Calculated properties

[r2SCAN (on a learned potential's structures, which DFT didn't relax again where its forces were small, with any size correction from that potential's own relaxations)] Zr3NiGe3 (space group C2/m), ion: O, by: interstitial, directions: 1: migration barrier for interstitial O along the easiest path = 2.41 eV